Simulation summary

Crystal, Space group, Functional, Result
Sn2PdRuNb2, "I-42d, tetragonal", r²SCAN, in-plane electron effective mass m*ab 0.60 m_0; electron effective mass along [001] 1.0 m_0
IrCo2Sr3O9, "C2, monoclinic", r2SCAN+U, electron effective mass along b 0.51 m_0; electron mass parallel to the a-axis 33 m_0
Rb2BO3H, "Pnma, orthorhombic", r²SCAN, electron effective mass along b 0.47 m_0; electron mass parallel to the a-axis 0.51 m_0; electron effective mass along [001] 0.55 m_0
C9H14ClN3O3, P21, r2SCAN+rVV10, electron mass parallel to the a-axis 2.7 m_0
BaP3, P21/c, r2SCAN+rVV10, electron effective mass in a direction tilted 24 degrees from the c axis 0.49 m_0; electron effective mass along b 1.8 m_0; me* at 24° from the (100) plane normal 1.8 m_0
PbScO5As, "C2/c, monoclinic", r²SCAN, effective mass mn* for electrons 10° away from [10−1] 0.76 m_0; effective mass mn* for electrons 13° away from [101] 1.1 m_0; electron effective mass along b 3.8 m_0
CuTlRbBr4, "P-1, triclinic", r2SCAN+rVV10, electron effective mass at 2° from the a axis 1.1 m_0; effective mass of electrons (4° from the normal to the a–c plane) 11 m_0; electron effective mass in a direction tilted 6 degrees from the c axis 14 m_0
Ca3SbP, "Pmmn, orthorhombic", r2SCAN+rVV10, electron mass parallel to the a-axis 0.31 m_0; electron effective mass along [001] 0.54 m_0; electron effective mass along b 0.92 m_0